First-principles data

When LaLuSc2Se6 [P3m1] is calculated with r2SCAN (remark: doubtful: the cell's symmetry or starting geometry may have kept it from a lower structure), the hole conductivity effective mass (directional harmonic mean) is 0.313 mₑ.
When zinc blende cadmium(II) sulfide [No. 216] (shear strain of +2.25% between the [110] and [001] directions) is calculated with r2SCAN, the hole conductivity effective mass (directional harmonic mean) is 0.383 mₑ, the energy difference ΔE with respect to the unstrained lattice is 1.035 meV per atom and the shear component of the stress tensor is 0.581 GPa. Experimentally, unstrained CdS (phase not stated) has a hole mass of 0.8 m_e (weighted average).
We ran BLYP on CsIO3 [R3m] (-1.6% biaxial strain in the (0001) plane) and found that its hole conductivity effective mass (directional harmonic mean) is 0.968 mₑ, its energy difference ΔE with respect to the unstrained lattice is 1.558 meV per atom and its mean in-plane stress σ_∥ (positive = tensile) is -0.711 GPa.
When C8H7BrO2 [No. 2] (P = 8 GPa) is calculated with LDA (remark: doubtful), the hole conductivity effective mass (directional harmonic mean) is 1.829 mₑ.
When Ag1 Ga2 Na1 S4 [No. 121] is calculated with LDA (remark: doubtful), the hole conductivity effective mass (directional harmonic mean) is 1.026 mₑ.
We ran MVS on As1 C1 Cl1 [No. 107] (remark: doubtful) and found that its hole conductivity effective mass (directional harmonic mean) is 1.692 mₑ.
We ran PBEsol+D3(BJ) on Al6 As1 P4 Sb1 [No. 21] and found that its hole conductivity effective mass (directional harmonic mean) is 0.311 mₑ.
We ran HSE06 on C10H8Br2F2N2Pd [P-1] (remark: doubtful) and found that its hole conductivity effective mass (directional harmonic mean) is 2.235 mₑ.
When C8H18As2O4 [C2/m] is calculated with r2SCAN+rVV10 (remark: doubtful), the hole conductivity effective mass (directional harmonic mean) is 3.984 mₑ.
When Cs1 Na1 O4 P1 Tl1 [No. 82] is calculated with HLE17 (remark: doubtful), the hole conductivity effective mass (directional harmonic mean) is 8.180 mₑ.
When C2H10N2O5 [P21212] (+1.6% biaxial strain in the (100) plane) is calculated with r2SCAN+D3(BJ) (remark: doubtful), the hole conductivity effective mass (directional harmonic mean) is 4.624 mₑ.
We ran r2SCAN+D3(BJ)-ATM on C6H4BClF3NO2 [No. 15] and found that its hole conductivity effective mass (directional harmonic mean) is 6.554 mₑ.
When Cs3 F1 Po1 [No. 221] is calculated with LDA, the hole conductivity effective mass (directional harmonic mean) is 0.391 mₑ, the VRH shear modulus G is 13.23 GPa, the Hill Young's modulus E_H is 34.01 GPa, the c11 is 49.01 GPa and the c12 is 15.21 GPa.
When C6H18Si2Po [No. 15] is calculated with r2SCAN+D3(BJ), the hole conductivity effective mass (directional harmonic mean) is 2.719 mₑ.
When Cd5 Mg1 Se2 Te4 [No. 156] is calculated with r2SCAN, the hole conductivity effective mass (directional harmonic mean) is 0.315 mₑ, the VRH shear modulus G is 13.88 GPa, the Hill Young's modulus E_H is 37.59 GPa, the c11 is 62.52 GPa and the c12 is 35.71 GPa.
We ran r2SCAN on CaTiCl6 [R-3] and found that its hole conductivity effective mass (directional harmonic mean) is 1.403 mₑ, its VRH shear modulus G is 13.92 GPa, its Hill Young's modulus E_H is 34.23 GPa, its c11 is 37.28 GPa and its c12 is 6.34 GPa.